First-principles data

interface between Si₄O₅N₂ and Si(001), Si dangling bond (backed by three Si, a model of the Pb1 centre) near the interface, 1.0 Å into the Si from interface 2, total charge 0, reaction: among the atoms of Si-F + H2O, a step that breaks Si-F and Si-O and forms Si-O and Si-F / HISS + transition-state theory with a kT/h prefactor (remark: one path at one site in one model; a more direct path may be much lower; not checked against measurements) / log10 of the forward rate per second (at 125 °C) -19.4 / log10 of the forward rate per second (at 400 °C) -5.9 / log10 of the reverse rate per second (at 125 °C) -7.2 / log10 of the reverse rate per second (at 400 °C) 1.2
normal Hf-O bond near the interface of a-HfO₂ on a-In₂O₃, 2.0 Å into the amorphous HfO2 from interface 1, total charge 0, reaction: among the atoms of Hf-O + HF, a step that breaks In-O, In-O, In-O, In-O, In-O, Hf-O, Hf-O, Hf-F, Hf-O, Hf-O and Hf-F and forms In-O, In-O, In-O, In-O, Hf-O, Hf-O, Hf-F, Hf-F, Hf-O and Hf-O / RPBE + transition-state theory with a kT/h prefactor (remark: one path at one site in one model; a more direct path may be much lower; may include a change elsewhere in the stack; not checked against measurements) / log10 of the forward rate per second (at 125 °C) -5.2 / log10 of the forward rate per second (at 400 °C) 2.4 / log10 of the reverse rate per second (at 125 °C) 0.0 / log10 of the reverse rate per second (at 400 °C) 5.5